DFT results

Crystal & Space group & Case & Method & Remark & Result \\
\hline
ZrSiO4 & I41/amd & Cl migration by the interstitial mechanism, path: the lowest for long-range travel along one line, charge +1 & r2SCAN meta-GGA & a rival form or path lies close; not checked against measurements & lowest principal value of the saddle's elastic dipole less the ground state's orientation average (positive if it expands the crystal) -6.5 eV; middle principal value of the saddle's elastic dipole less the ground state's orientation average (positive if it expands the crystal) 0.3 eV; highest principal value of the saddle's elastic dipole less the ground state's orientation average (positive if it expands the crystal) 18.8 eV \\
hafnon (hafnium silicate) & - & nearest-neighbor $\mathrm{V_{Si}}$–$\mathrm{P_{Si}}$ pair, charge 0, C1 symmetry, local vibrational mode: the highest of 2, mainly a stretch of O-O & r2SCAN meta-GGA & may lie within the host's longitudinal optical band & share of the mode's kinetic energy (on the defect's O) 0.47; share of the mode's kinetic energy (on an O 1.32 Å from the defect's O) 0.43; angle of the motion from the c axis (for the defect's O) 31 degrees \\
gas-phase ion-pair formation e⁻ + Y(NH2)(OiPr)2 → Y(OiPr)2⁺ + NH2⁻ + e⁻ & - & - & ωB97M-V//ωB97X-D3(BJ) & not checked against measurements & thermochemical threshold energy at 0 K 8.72 eV \\
reaction AlI3* → AlI2* + I* on Al-terminated θ-CuAl2(001) precovered with 2.2 Me-amd per nm² & - & 1.83 nm² cell, Me-amd: N,N'-dimethylacetamidinate & harmonic transition-state theory on optB88-vdW//rev-vdW-DF2 & the same calculation in rev-vdW-DF2 missed its lab check on clean surfaces' barriers; the layer rearranges into a higher form than its reference, and a lower one may exist; the layer has a lower arrangement that the search missed; may be too fast, as any rise to the separated fragments isn't counted & log10 of the forward rate constant in s⁻¹ (200 °C) 7.8; log10 of the forward rate constant in s⁻¹ (300 °C) 8.7; log10 of the forward rate constant in s⁻¹ (400 °C) 9.3 \\